Simulation summary

Compound & Space group & Case & Method & Remark & Ionization potential [eV] \\
\hline
Pt3 S5 Se1 & R3 & 2D form, 2-layer-thick film & DFT-LDA & doubtful & 5.78 \\
Mo2 S6 W1 & - & 2D form & HSEsol & - & 6.32 \\